First-principles data

According to r²SCAN, Bi2Si3O9 [P6_3/m, #176] (at p = 6 GPa) has an a of 6.698 Å, a c-axis lattice parameter of 9.192 Å, a crystallographic density Dx of 6.008 g/cc, a ⟨dNN⟩ of 1.683 Å, a distance from oxygen to the closest atom in its first coordination shell of 1.600 Å and a longest O–neighbour distance in the first coordination sphere of 1.646 Å.